formula & space group & system & method & remark & electromigration wind-force coefficient K, Z*$_{wind}$ × ρ, with j parallel to the jump vector (negative = force in the direction of electron flow) [μΩ·cm] \\
\hline
hexagonal palladium silicide & P-62m, No. 189 & jump of one matrix palladium atom into an adjacent vacant palladium site, Pd(3f) → Pd(3g), d = 2.85 Å, Δr = (0.26, 0.39, 0.5) in fractional coordinates & RPBE + a wind-force scattering model & the same calculation in r2SCAN missed its lab check; the crystal distorts easily, so it may depend on the cell; may depend on the cell's size; another atom leaves its site on the way; its sign is often wrong in transition metals & -70 \\
TiSi2 & Fddd & jump of one host Ti atom into a neighboring Ti vacancy, 3.19 Å jump with fractional vector 0.25, 0.25, -0.25, with a the shortest axis and c the longest & LAK + a wind-force scattering model & the same calculation in r2SCAN missed its lab check; its sign is often wrong in transition metals & -397 \\
cubic silver & Fm-3m, No. 225 & exchange of a solute Ru atom with a neighboring Ag vacancy, d = 2.9 Å, Δ(x, y, z) = (0, 0.5, 0.5) in fractional coordinates & r2SCAN + a wind-force scattering model & this method missed its lab check; rough, as its electronic state may switch along the path; the functionals differ widely; not relaxed in its magnetic state & -404 \\
cubic gold & Fm-3m, No. 225 & exchange of a solute Ir atom with a neighboring Au vacancy, d = 2.92 Å, Δ(x, y, z) = (0, 0.5, 0.5) in fractional coordinates & LAK + a wind-force scattering model & the same calculation in r2SCAN missed its lab check; may depend on the cell's size & -427 \\
Al2Lu & Fd-3m & jump of one host Al atom into a neighboring Al vacancy, 2.72 Å jump with fractional vector 0.25, 0, 0.25 & LAK + a wind-force scattering model & the same calculation in r2SCAN missed its lab check; its sign is often wrong in transition metals & -207 \\
cubic ScAl & Pm-3m, No. 221 & jump of one matrix scandium atom into an adjacent vacant scandium site, d = 3.37 Å, Δ(x, y, z) = (1, 0, 0) in fractional coordinates & LAK + a wind-force scattering model & the same calculation in r2SCAN missed its lab check; may depend on the cell's size; the crystal distorts easily, so it may depend on the cell; the calculated sign isn't robust; its sign is often wrong in transition metals & 19 \\
trigonal Pd$_2$Al$_3$ & P-3m1, No. 164 & jump of one matrix palladium atom into an adjacent vacant palladium site, d = 4.3 Å, Δ(x, y, z) = (0.33, 0.67, 0.69) in fractional coordinates & RPBE + a wind-force scattering model & the same calculation in r2SCAN missed its lab check; its sign is often wrong in transition metals; the jump passes through an intermediate minimum & -233 \\
Al3V & I4/mmm & jump of one host Al atom into a neighboring Al vacancy, 2.78 Å jump with fractional vector -0.5, 0, -0.25, from the 2b Al site to the 4d Al site, D022 structure & LAK + a wind-force scattering model & the same calculation in r2SCAN missed its lab check; the scattering model may not suit this case; may be far off, as the crystal has few carriers; the calculated sign isn't robust; its sign is often wrong in transition metals & -43 \\
HfSi & Pnma & jump of one host Si atom into a neighboring Si vacancy, 3.77 Å jump with fractional vector 0, 1, 0 & PBEsol + a wind-force scattering model & the same calculation in r2SCAN missed its lab check; its sign is often wrong in transition metals & 265 \\
cubic niobium & Im-3m, No. 229 & exchange of a solute Cu atom with a neighboring Nb vacancy, d = 2.86 Å, Δ(x, y, z) = (0.5, 0.5, 0.5) in fractional coordinates & PBEsol + a wind-force scattering model & the same calculation in r2SCAN missed its lab check; its sign is often wrong in transition metals & 38 \\
cubic tungsten & Im-3m, No. 229 & exchange of a solute V atom with a neighboring W vacancy, d = 2.74 Å, Δ(x, y, z) = (0.5, 0.5, 0.5) in fractional coordinates & r2SCAN + a wind-force scattering model & this method missed its lab check; the calculated sign isn't robust; its sign is often wrong in transition metals & 19 \\
rhombohedral calcium disilicide & R-3m, No. 166 & jump of one matrix silicon atom into an adjacent vacant silicon site, Si(6c) → Si(6c) jump between equivalent sites, d = 3.87 Å, fractional displacement (0, 1, 0), site with nearest neighbor Si at 2.38 Å & PBEsol + a wind-force scattering model & the same calculation in r2SCAN missed its lab check; may be far off, as the crystal has few carriers; may depend on the cell's size; the calculated sign isn't robust & 3 \\
cubic molybdenum & Im-3m, No. 229 & jump of one matrix molybdenum atom into an adjacent vacant molybdenum site, d = 2.73 Å, Δ(x, y, z) = (0.5, 0.5, 0.5) in fractional coordinates & PBEsol + a wind-force scattering model & the same calculation in r2SCAN missed its lab check; its sign is often wrong in transition metals & 68 \\
hexagonal Al$_3$Y & P6$_3$/mmc, No. 194 & jump of one matrix aluminum atom into an adjacent vacant aluminum site, d = 2.74 Å, Δ(x, y, z) = (-0.43, -0.43, 0) in fractional coordinates & LAK + a wind-force scattering model & the same calculation in r2SCAN missed its lab check; its sign is often wrong in transition metals & -92 \\
orthorhombic zirconium disilicide & Cmcm, No. 63 & jump of one matrix zirconium atom into an adjacent vacant zirconium site, d = 3.64 Å, Δ(x, y, z) = (0, -0.21, -0.5) in fractional coordinates & LAK + a wind-force scattering model & the same calculation in r2SCAN missed its lab check; another atom leaves its site on the way; its sign is often wrong in transition metals & 145 \\
trigonal Pt$_2$Al$_3$ & P-3m1, No. 164 & jump of one matrix aluminum atom into an adjacent vacant aluminum site, migration path within the Al 2d sublattice, length 2.87 Å, fractional vector [0.33, 0.67, -0.29] & RPBE + a wind-force scattering model & the same calculation in r2SCAN missed its lab check; its sign is often wrong in transition metals & -75 \\
cubic aluminum & Fm-3m, No. 225 & exchange of a solute Ge atom with a neighboring Al vacancy, d = 2.83 Å, Δ(x, y, z) = (0, 0.5, 0.5) in fractional coordinates & RPBE + a wind-force scattering model & the same calculation in r2SCAN missed its lab check & -301 \\
cubic tantalum & Im-3m, No. 229 & exchange of a solute In atom with a neighboring Ta vacancy, d = 2.86 Å, Δ(x, y, z) = (0.5, 0.5, 0.5) in fractional coordinates & PBEsol + a wind-force scattering model & the same calculation in r2SCAN missed its lab check; its sign is often wrong in transition metals & 87 \\
cubic copper & Fm-3m, No. 225 & exchange of a solute Ti atom with a neighboring Cu vacancy, d = 2.53 Å, Δ(x, y, z) = (0, 0.5, 0.5) in fractional coordinates & LAK + a wind-force scattering model & the same calculation in r2SCAN missed its lab check & -323 \\
orthorhombic yttrium monosilicide & Cmcm, No. 63 & jump of one matrix silicon atom into an adjacent vacant silicon site, d = 3.84 Å, Δ(x, y, z) = (0, 0, -1) in fractional coordinates & PBEsol + a wind-force scattering model & the same calculation in r2SCAN missed its lab check; not relaxed in its magnetic state; its sign is often wrong in transition metals & -104 \\
tetragonal pentamolybdenum trisilicide & I4/mcm, No. 140 & jump of one matrix silicon atom into an adjacent vacant silicon site, intra-sublattice jump on Si 4a, d = 2.45 Å, fractional Δr = (0, 0, -0.5) & r2SCAN + a wind-force scattering model & this method missed its lab check; the calculated sign isn't robust; its sign is often wrong in transition metals & 6 \\
hexagonal ruthenium & P6$_3$/mmc, No. 194 & exchange of a solute Ti atom with a neighboring Ru vacancy, d = 2.64 Å, Δ(x, y, z) = (0.33, 0.67, 0.5) in fractional coordinates & PBEsol + a wind-force scattering model & the same calculation in r2SCAN missed its lab check; its sign is often wrong in transition metals & 78 \\
orthorhombic ZrAl & Cmcm, No. 63 & jump of one matrix aluminum atom into an adjacent vacant aluminum site, d = 3.37 Å, Δ(x, y, z) = (1, 0, 0) in fractional coordinates & RPBE + a wind-force scattering model & the same calculation in r2SCAN missed its lab check; not relaxed in its magnetic state; the calculated sign isn't robust; its sign is often wrong in transition metals & 57 \\
tetragonal lanthanum disilicide & I4$_1$/amd, No. 141 & jump of one matrix lanthanum atom into an adjacent vacant lanthanum site, d = 4.07 Å, Δ(x, y, z) = (0, -0.5, 0.25) in fractional coordinates & LAK + a wind-force scattering model & the same calculation in r2SCAN missed its lab check; its sign is often wrong in transition metals & -115 \\